First-principles data

An O atom (bonded to 3 In and 1 Zn at 2.00 to 2.36 Å) in amorphous indium gallium zinc oxide with an atomic ratio of In:Ga:Zn = 4:1:1 (defect-free, quenched sample 6) was studied in r2SCAN with semicore states (remark: such values missed their lab check; a learned potential made the glass), where its ¹⁷O C_Q equals 2.86 MHz. The reaction Si-O + H2S → Si-SH + H-O of one molecule with one Si-O bond in Si2N2O glass (at one 1.63 Å bond picked for a low transition state, with the attacked Si bonded to 3 O and 1 N, and the leaving O to 2 Si at an angle of 122° to the bond) was studied in PBE0-D3(BJ) on r2SCAN+rVV10 geometries (remark: the same calculation in r2SCAN+rVV10 missed its lab check on reaction energies; a learned potential made the glass; the attacked bond doesn't fully break), where its energy of the product minus that of the free molecule plus the empty glass equals 0.07 eV.